formula; symmetry; case; method; remark; result
ZrC (zirconium carbide); Fm-3m, No. 225; vacancy-assisted Bi migration, Zr-site substitutional–vacancy pair, vacancy also on the Zr site; RPBE on r2SCAN geometries; "not checked against measurements; an upper bound; a lower path may be missing; activation energies built on it missed their lab check"; "migration energy for three-dimensional diffusion 5.68 eV; highest saddle-point energy for solute jumps, relative to the most stable solute–vacancy pair 4.30 eV"
Al3Ru2; I4/mmm, No. 139; vacancy-assisted Nb migration, Nb substituting for Ru together with an Ru vacancy as the initial state, whose lowest-energy solute-vacancy complex places Nb on an Al site; RPBE on r2SCAN geometries; "not checked against measurements; an upper bound; activation energies built on it missed their lab check"; "migration barrier within the (001) plane 2.92 eV; upper bound on the migration barrier for three-dimensional diffusion 7.81 eV; highest saddle-point energy for solute jumps, relative to the most stable solute–vacancy pair 1.87 eV"
MoC (molybdenum monocarbide); P-6m2, No. 187; vacancy-assisted Ag migration, Mo-site substitutional–vacancy pair, vacancy also on the Mo site; PBEsol on r2SCAN geometries; "not checked against measurements; activation energies built on it missed their lab check"; "migration barrier within the (001) plane 3.46 eV; upper bound on the migration barrier for three-dimensional diffusion 3.80 eV; highest saddle-point energy for solute jumps, relative to the most stable solute–vacancy pair 2.66 eV"
ZrN (zirconium nitride); Fm-3m, No. 225; vacancy-assisted Ir migration, N-site substitutional–vacancy pair, vacancy also on the N site; optB86b-vdW on r2SCAN geometries; "not checked against measurements; activation energies built on it missed their lab check"; "migration energy for three-dimensional diffusion 3.43 eV; highest saddle-point energy for solute jumps, relative to the most stable solute–vacancy pair 2.60 eV"
OsAl; Pm-3m; K migration by the vacancy mechanism, on Al's site, paired with a vacancy of Al; optB86b-vdW on r2SCAN geometries; "not checked against measurements; activation energies built on it missed their lab check"; "migration energy for three-dimensional diffusion 3.95 eV; highest saddle-point energy for solute jumps, relative to the most stable solute–vacancy pair 3.95 eV"
RhAl (rhodium aluminide); Pm-3m, No. 221; vacancy-assisted Nb migration, Al-site substitutional–vacancy pair, vacancy also on the Al site; RPBE on r2SCAN geometries; "not checked against measurements; activation energies built on it missed their lab check"; "migration energy for three-dimensional diffusion 2.74 eV; highest saddle-point energy for solute jumps, relative to the most stable solute–vacancy pair 2.74 eV"
TiSi2; Fddd; Cd migration by the interstitial mechanism, axes a < b < c; optB86b-vdW on r2SCAN geometries; not checked against measurements; "E_m along [100] 0.85 eV; migration energy for three-dimensional diffusion 1.04 eV; transition-state solution energy of Cd, highest saddle, vs. elemental bulk Cd 5.12 eV"
PtAl2 (platinum dialuminide); Fm-3m, No. 225; vacancy-assisted Au migration, Al-site substitutional–vacancy pair, vacancy also on the Al site; r2SCAN; "not checked against measurements; an upper bound; activation energies built on it missed their lab check"; "migration energy for three-dimensional diffusion 0.93 eV; highest saddle-point energy for solute jumps, relative to the most stable solute–vacancy pair 0.67 eV"
rock-salt magnesium oxide; -; migration of the Ca_Mg–V_Mg pair, path: the lowest for long-range travel, charge -2; r2SCAN; not checked against measurements; "migration barrier 2.35 eV; activation volume for migration (positive when the barrier increases with pressure) 3.0 Å3; strain derivative of the migration barrier for biaxial strain in the (001) plane (tensile positive), minimum over orientations -154 meV/%; strain derivative of the migration barrier for biaxial strain in the (001) plane (tensile positive), maximum over orientations 13 meV/%; minimum strain derivative of the migration barrier over orientations, uniaxial stress along [110] (tensile strain positive) -215 meV/%; max. dE_m/dε over orientations (uniaxial stress ∥ [110], tensile ε > 0) 69 meV/%"
diffusion of the Ru vacancy along the coincidence interface of RuAl(110) with Ti-terminated TiN(111); -; coincidence-site match of 13:21 surface cells, θ = 11.3°, TiN strain 1.7%, -1.2%; RPBE; "the same calculation in r2SCAN missed its lab check; an idealized interface"; "E_m along [001] 2.25 eV; E_m along [1-10] 2.17 eV; lowest-direction migration energy relative to bulk 0.21 eV; migration barrier in the easiest direction minus the bulk's, plus the segregation energy -0.11 eV"
NbSi2 (niobium disilicide); P6_222, No. 180; vacancy-assisted La migration, Si-site substitutional–vacancy pair, vacancy also on the Si site; RPBE on r2SCAN geometries; "not checked against measurements; activation energies built on it missed their lab check"; "E_m along [001] 2.45 eV; upper bound on the migration barrier for three-dimensional diffusion 2.96 eV; highest saddle-point energy for solute jumps, relative to the most stable solute–vacancy pair 2.45 eV"
zircon (ZrSiO4); -; F_i migration, path: the lowest for long-range travel along one line, charge +1; r2SCAN; not checked against measurements; migration barrier 1.70 eV
Ti2N; P42/mnm; Sb migration by the interstitial mechanism; r2SCAN; not checked against measurements; "E_m along [001] 0.86 eV; migration energy for three-dimensional diffusion 2.19 eV; transition-state solution energy of Sb, highest saddle, vs. elemental bulk Sb 6.73 eV"
Nb2N (diniobium nitride); P-31m, No. 162; vacancy-assisted Sn migration, Nb-site substitutional–vacancy pair, vacancy also on the Nb site; RPBE on r2SCAN geometries; "not checked against measurements; activation energies built on it missed their lab check"; "migration barrier within the (001) plane 3.36 eV; upper bound on the migration barrier for three-dimensional diffusion 3.76 eV; highest saddle-point energy for solute jumps, relative to the most stable solute–vacancy pair 1.04 eV"
boundary diffusion of the substitutional-Mg/Ru-site-vacancy pair along the Σ3 (111) symmetric tilt boundary with [1-10] tilt axis in CsCl-type RuAl; -; -; r2SCAN; not checked against measurements; "E_m along [1-10] 2.95 eV; E_m along [11-2] 2.95 eV; lowest-direction migration energy relative to bulk 0.60 eV; migration barrier in the easiest direction minus the bulk's, plus the segregation energy -0.63 eV"
NbN (niobium nitride); P-6m2, No. 187; vacancy-assisted Au migration, Nb-site substitutional–vacancy pair, vacancy also on the Nb site; PBEsol on r2SCAN geometries; "not checked against measurements; activation energies built on it missed their lab check"; "migration barrier within the (001) plane 2.53 eV; upper bound on the migration barrier for three-dimensional diffusion 3.54 eV; highest saddle-point energy for solute jumps, relative to the most stable solute–vacancy pair 1.81 eV"
diffusion of the interstitial O in bulk Pnma NiSi; -; -; r2SCAN+rVV10; "the same calculation in r2SCAN missed its lab check; some host atoms leave their sites in the lowest form"; migration energy 0.55 eV
Ag (silver); Fm-3m, No. 225; migration of the Zn_Ag–V_Ag pair, path: the lowest for long-range travel; PBEsol; -; migration barrier 0.58 eV
Mo vacancy on the Mo/Si-terminated (103) surface of C11b MoSi2; -; bulk-terminated surface; PBEsol; "the same calculation in r2SCAN missed its lab check on pure metals' adatoms; uses lower magnetic states in which it wasn't relaxed; this ideal face wouldn't be stable in equilibrium"; "migration barrier parallel to [010] 2.57 eV; saddle-point energy for migration along [010] relative to the path's lowest metastable state 1.83 eV"
diffusion of the pair of substitutional As and a vacancy on Si sites along the Σ5 (001) twist grain boundary in diamond-cubic Si; -; q = 0 e; HSE06; "not checked against measurements; the saddle's electronic state is unsure"; "E_m along [310] 2.21 eV; lowest-direction migration energy relative to bulk 1.04 eV; migration barrier in the easiest direction minus the bulk's, plus the segregation energy -1.11 eV"
diffusion of the interstitial H along the coincidence interface of RuAl(110) with Ta-terminated WC-type TaN(0001); -; coincidence-site match of 6:10 surface cells, θ = 24.7°, TaN strain 1.6%, -0.5%; RPBE; "the same calculation in r2SCAN missed its lab check; an idealized interface"; "E_m along [001] 0.54 eV; E_m along [1-10] 0.54 eV; lowest-direction migration energy relative to bulk 0.35 eV; migration barrier in the easiest direction minus the bulk's, plus the segregation energy -0.07 eV"
Ni; Fm-3m; W migration by the vacancy mechanism, path: the lowest for long-range travel, on Ni's site, paired with a vacancy of Ni; RPBE; -; migration barrier 1.31 eV
VN (vanadium nitride); P-6m2, No. 187; vacancy-assisted Si migration, N-site substitutional–vacancy pair, vacancy also on the N site; optB86b-vdW on r2SCAN geometries; "not checked against measurements; a structure wasn't relaxed in its final electronic state; an upper bound; activation energies built on it missed their lab check"; "migration barrier within the (001) plane 3.52 eV; upper bound on the migration barrier for three-dimensional diffusion 4.68 eV; highest saddle-point energy for solute jumps, relative to the most stable solute–vacancy pair 1.61 eV"
tetragonal rutile tin dioxide; -; Zr_i migration, path: the lowest for long-range travel along one line, charge +4; PBEsol; not checked against measurements; "migration barrier 1.18 eV; activation volume for migration (positive when the barrier increases with pressure) 1.7 Å3; ∂E_m/∂ε_biax in the (001) plane, tensile strain positive -128 meV/%; dE_m/dε (uniaxial stress ∥ [100], tensile ε > 0) -25 meV/%"
cubic scandium oxide; Ia-3, No. 206; Ca_i migration, path: the lowest for long-range travel, charge +2; HSE06; not checked against measurements; "migration barrier 2.23 eV; activation volume for migration (positive when the barrier increases with pressure) 5.6 Å3; strain derivative of the migration barrier for biaxial strain in the (001) plane (tensile positive), minimum over orientations -191 meV/%; strain derivative of the migration barrier for biaxial strain in the (001) plane (tensile positive), maximum over orientations 10 meV/%; minimum strain derivative of the migration barrier over orientations, uniaxial stress along [110] (tensile strain positive) -154 meV/%; max. dE_m/dε over orientations (uniaxial stress ∥ [110], tensile ε > 0) 64 meV/%"
Zr (zirconium); P6_3/mmc, No. 194; vacancy-assisted Ga migration, Zr-site substitutional–vacancy pair, vacancy also on the Zr site; PBEsol on r2SCAN geometries; not checked against measurements; "migration barrier within the (001) plane 0.96 eV; upper bound on the migration barrier for three-dimensional diffusion 1.06 eV; highest saddle-point energy for solute jumps, relative to the most stable solute–vacancy pair 0.96 eV; solute–vacancy binding energy (positive = attractive) 0.03 eV"
NbB2 (niobium diboride); P6/mmm, No. 191; vacancy-assisted Ga migration, Nb-site substitutional–vacancy pair, vacancy also on the Nb site; r2SCAN; "not checked against measurements; the ideal crystal is unstable in this method; activation energies built on it missed their lab check"; "migration barrier within the (001) plane 4.62 eV; upper bound on the migration barrier for three-dimensional diffusion 8.16 eV; highest saddle-point energy for solute jumps, relative to the most stable solute–vacancy pair 4.62 eV"
TiSi; Pnma; Sc migration by the vacancy mechanism, on Ti's site, paired with a vacancy of Ti, axes b < c < a; optB86b-vdW on r2SCAN geometries; "not checked against measurements; activation energies built on it missed their lab check"; "E_m along [010] 3.11 eV; upper bound on the migration barrier for three-dimensional diffusion 3.56 eV; highest saddle-point energy for solute jumps, relative to the most stable solute–vacancy pair 3.06 eV"
Ti3SiC2 (titanium silicon carbide); P6_3/mmc, No. 194; vacancy-assisted Mg migration, Si-site substitutional–vacancy pair, vacancy also on the Si site; r2SCAN; "not checked against measurements; activation energies built on it missed their lab check"; "migration barrier within the (001) plane 1.18 eV; highest saddle-point energy for solute jumps, relative to the most stable solute–vacancy pair 1.18 eV"
HfN (hafnium nitride); Fm-3m, No. 225; vacancy-assisted Be migration, N-site substitutional–vacancy pair, vacancy also on the N site; PBEsol on r2SCAN geometries; "not checked against measurements; activation energies built on it missed their lab check"; "migration energy for three-dimensional diffusion 4.02 eV; highest saddle-point energy for solute jumps, relative to the most stable solute–vacancy pair 4.02 eV"
Au (gold); Fm-3m, No. 225; vacancy-assisted Ir migration, Au-site substitutional–vacancy pair, vacancy also on the Au site; optB86b-vdW on r2SCAN geometries; not checked against measurements; "migration energy for three-dimensional diffusion 1.55 eV; highest saddle-point energy for solute jumps, relative to the most stable solute–vacancy pair 1.55 eV; solute–vacancy binding energy (positive = attractive) 0.02 eV"
WN (tungsten mononitride); Pm-3m, No. 221; Rh_i migration; PBEsol on r2SCAN geometries; not checked against measurements; "migration energy for three-dimensional diffusion 4.83 eV; transition-state solution energy of Rh, highest saddle, vs. elemental bulk Rh 7.21 eV"